According to DFT-r2SCAN, tetragonal NiCo$_{2}$Fe$_{3}$Si$_{2}$ (P-4m2, no. 115) (temperature: 600) has a share of the heat-carrying phonons' scattering that is by four-phonon collisions at 600 K by the Boltzmann equation in r2SCAN of 9.0 % and a free path beyond which half of the heat is carried at 600 K by the Boltzmann equation in r2SCAN of 8.6 nm.
According to DFT-r2SCAN, monoclinic Sc$_{4}$Ca$_{2}$SiS$_{5}$ (P2/m, no. 10) has a bulk modulus of 83 GPa.
According to r2SCAN+rVV10, rhombohedral ClO$_{3}$F (R3m, no. 160) has a volume of 16 Å³/atom.
According to DFT-r2SCAN, ZnBe4Te5 (P3m1) has a formation energy of -0.5 eV/atom.
According to DFT-r2SCAN, cubic Al$_{4}$Bi$_{4}$SrBa$_{7}$O$_{24}$ (P-43m, no. 215) has a shear modulus of 94 GPa and a Young's modulus of 232 GPa.
According to DFT-r2SCAN, LiSbP2O7 (C2) has a volume of 12 Å³/atom.
At the DFT-r2SCAN level, Li2TeO4 (P4122) shows a magnetic moment of 0.0 μB/atom.
According to DFT-r2SCAN, a (10-1) slab of triclinic Ga$_{2}$Hg$_{3}$Ag$_{2}$S$_{2}$Cl$_{6}$ (P-1, no. 2) has an ionization potential of 6.4 eV.
According to DFT-r2SCAN, rhombohedral RhRu$_{3}$ (R-3m, no. 166) has a shear modulus of 201 GPa and a Young's modulus of 499 GPa.
According to r2SCAN with independent particles and HSE06's gap, monoclinic Al$_{2}$AuHgMg$_{3}$LiO$_{8}$ (P2/m, no. 10) has a spread of the onset of absorption between polarisations of 1.69 eV, an electronic permittivity by independent particles of 5.14, a limiting solar efficiency of a film 500 nm thick of 22.3 % and an absorption coefficient at 589 nm of 1.20 per μm.
At the DFT-r2SCAN level, tetragonal YSr$_{3}$O$_{4}$ (I4/mmm, no. 139) shows a formation energy of -2.9 eV/atom.
At the DFT-r2SCAN level, orthorhombic Cu$_{3}$TeSe$_{2}$ (Imm2, no. 44) shows a formation energy of -0.1 eV/atom.
At the r2SCAN+DMFT at 600 K with a fixed double counting, paramagnetic, with an assumed rate for phonons level, trigonal CoFe$_{3}$Si$_{4}$ (P3$_{1}$, no. 144) (double counting: fixed, bands: r2scan, kelvin: 600) shows a resistivity at 600 K by DMFT of 393 μΩ cm and a paramagnet's Seebeck coefficient at 600 K by DMFT of -23 μV/K.
According to DFT-r2SCAN, InMoN2 (P3m1) has a magnetic moment of 0.0 μB/atom.
According to DFT-HSE06, B3AsSe2 (R3m) has a calculated band gap of 1.9 eV.
According to G₀W₀@r2SCAN, ScZr5Ni3 (Fmmm) (start: r²SCAN) has a lifetime of electrons at 2 eV by G0W0 of 3.7 fs, an inelastic mean free path of electrons at 2 eV by G0W0 of 0.9 nm, a lifetime of holes at 2 eV by G0W0 of 5.0 fs, an inelastic mean free path of holes at 2 eV by G0W0 of 0.8 nm and an inelastic mean free path of electrons at 5 eV by G0W0 of 0.2 nm.